Task: estimate the HSE06 result for AcCuF6 (R-3m, No. 166).
Answer: magnetization M 0.25 μ_B/atom

Task: estimate the rev-vdW-DF2 result for copper(II) metasilicate (CuSiO3) (Pmma, No. 51) (remark: not the ground state).
Answer: magnetization M 0.20 μ_B/atom

Q: What does r2SCAN give for MnCo2Ni (P4/mmm, No. 123) (remark: doubtful: it relaxed to a cell whose proportions differ from the given one's by over 8%)?
A: The magnetization M is 1.95 μ_B/atom.

Q: What does PBEsol give for the (110) surface plane of rock-salt plutonium telluride (8.7 Å thick film)?
A: The magnetization M is 2.98 μ_B/atom.

Task: estimate the PBEsol+SOC result for the (101) surface plane of Ni5Cu (P4/mmm, No. 123) (4.8 Å thick film).
Answer: magnetization M 0.54 μ_B/atom

Q: What does MS-B86bl give for the (101) surface plane of Hf3Mn2Pd (P4/mmm, No. 123) (9.0 Å thick film)?
A: The magnetization M is 0.42 μ_B/atom.

Q: What does r2SCAN give for the (010) surface of CoPt2Cu4 (Immm) (3.6 Å film)?
A: The magnetization M is 0.37 μ_B/atom.

Task: estimate the r2SCAN+rVV10 result for a 2D sheet of CrGaSe3 (P21/m, No. 11) (1-layer).
Answer: magnetization M 0.60 μ_B/atom

Task: estimate the PBEsol result for the (110) surface plane of Nb2MoCo (Fm-3m, No. 225) (4.4 Å thick film).
Answer: magnetization M 0.08 μ_B/atom

Q: What does optPBE-vdW give for FeIrGa (P-62m, No. 189)?
A: The magnetization M is 0.98 μ_B/atom.

Q: What does HSE06 give for the (110) surface plane of SrMoF6 (Fm-3m, No. 225) (9.2 Å thick film)?
A: The magnetization M is 0.25 μ_B/atom.

Q: What does r2SCAN give for Heusler-type trimanganese silicide?
A: The magnetization M is 0.75 μ_B/atom.

Q: What does PBEsol give for the (10-10) surface plane of NiCu5 (P-3m1, No. 164) (4.3 Å thick film)?
A: The magnetization M is 0.00 μ_B/atom.

Task: estimate the r2SCAN result for CoPt3Cu3 (R3m).
Answer: magnetization M 0.28 μ_B/atom

Task: estimate the HSEsol result for Mn2NiPtS4O16 (C2/m, No. 12).
Answer: magnetization M 0.42 μ_B/atom

Task: estimate the BEEF-vdW result for Ti4Fe3Pd (P4/mmm, No. 123).
Answer: magnetization M 0.08 μ_B/atom

Q: What does LDA give for LiTiFePt (F-43m, No. 216)?
A: The magnetization M is 0.02 μ_B/atom.

Task: estimate the r2SCAN result for Zr4FeCo3 (I4/mmm, No. 139).
Answer: magnetization M 0.41 μ_B/atom

Q: What does r2SCAN give for the (11-20) surface plane of CoCu2Al4 (R-3m, No. 166) (6.9 Å thick film)?
A: The magnetization M is 0.19 μ_B/atom.

Q: What does r2SCAN+SOC give for Co6BSnPb (F-43m, No. 216)?
A: The magnetization M is 1.01 μ_B/atom.

Q: What does r2SCAN give for Co4Pt5Cu (P4/mmm, No. 123)?
A: The magnetization M is 1.00 μ_B/atom.

Task: estimate the r2SCAN result for a 2D sheet of CoSeBr (Pmmn, No. 59) (number of layers: 2).
Answer: magnetization M 0.03 μ_B/atom

Task: estimate the PBEsol result for the (11-20) surface plane of SrCuO6I (P312, No. 149) (7.7 Å thick film).
Answer: magnetization M 0.07 μ_B/atom

Task: estimate the HSEsol result for the (100) surface plane of K2CuVS4 (Fddd, No. 70) (6.7 Å thick film).
Answer: magnetization M 0.20 μ_B/atom

Q: What does HSE06 give for the (100) surface plane of LaVNiP2 (I-4m2, No. 119) (5.7 Å thick film)?
A: The magnetization M is 0.40 μ_B/atom.

Task: estimate the HISS result for the (100) surface of CaMnIrGe2 (I-4m2) (4.0 Å film).
Answer: magnetization M 0.90 μ_B/atom

Task: estimate the r2SCAN result for Fe4Pd3Pt2 (Imm2, No. 44) (remark: doubtful: the cells may differ in a second way, such as a distortion that only some of them made, so their differences needn't come from the stated change).
Answer: magnetization M 1.60 μ_B/atom

Task: estimate the PBEsol result for RuCoCu2Al5 (Imm2, No. 44).
Answer: magnetization M 0.12 μ_B/atom

Q: What does r2SCAN give for the (10-10) surface plane of Rb2LiCrI6 (P-3m1, No. 164) (20.5 Å thick film)?
A: The magnetization M is 0.30 μ_B/atom.

Task: estimate the PBEsol result for the (010) surface plane of CeCrS3 (Pnma, No. 62) (7.4 Å thick film) (remark: doubtful).
Answer: magnetization M 0.79 μ_B/atom

Q: What does HSEsol give for VSnS4 (Imma, No. 74)?
A: The magnetization M is 0.17 μ_B/atom.

Q: What does r2SCAN give for the (100) surface plane of orthorhombic europic fluoride (9.9 Å thick film)?
A: The magnetization M is 1.50 μ_B/atom.